Computed values

Decohesion at a (111) layer of gold atoms substituting for copper in Cu (No. 225) (4.52 Au per nm² or 1 per 4 primitive cells of the plane, neutral cell, cut between atomic planes 2.06 Å apart) was studied in r2SCAN, where its rigid separation energy (at a rigid opening of 0.25 Å) equals 0.250 J/m², its rigid separation energy (at a rigid opening of 0.45 Å) equals 0.623 J/m², its rigid separation energy (at a rigid opening of 0.65 Å) equals 1.006 J/m², its rigid separation energy (at a rigid opening of 0.9 Å) equals 1.430 J/m², its rigid separation energy (at a rigid opening of 1.4 Å) equals 2.034 J/m² and its rigid separation energy (at a rigid opening of 2.2 Å) equals 2.510 J/m².

Decohesion at a (111) layer of interstitial oxygen atoms in Al (No. 225) (3.63 O per nm² or 1 per 4 primitive cells of the plane, neutral cell, cut between atomic planes 2.30 Å apart) was studied in r2SCAN, where its rigid separation energy (at a rigid opening of 0.25 Å) equals 0.148 J/m², its rigid separation energy (at a rigid opening of 0.36 Å) equals 0.259 J/m², its rigid separation energy (at a rigid opening of 0.45 Å) equals 0.352 J/m², its rigid separation energy (at a rigid opening of 0.65 Å) equals 0.538 J/m², its rigid separation energy (at a rigid opening of 0.9 Å) equals 0.722 J/m² and its rigid separation energy (at a rigid opening of 1.4 Å) equals 0.973 J/m².

Within PBEsol, cleavage on the (111) plane of Co (Fm-3m) (cut between atomic planes 2.00 Å apart) is found to have a rigid separation energy (at a rigid opening of 1.05 Å) of 3.026 J/m², a rigid separation energy (at a rigid opening of 1.4 Å) of 3.802 J/m², a rigid separation energy (at a rigid opening of 1.9 Å) of 4.460 J/m², a rigid separation energy (at a rigid opening of 2.6 Å) of 4.855 J/m², a rigid separation energy (at a rigid opening of 3.6 Å) of 4.997 J/m² and a rigid separation energy (rigidly separated, far apart) of 5.020 J/m².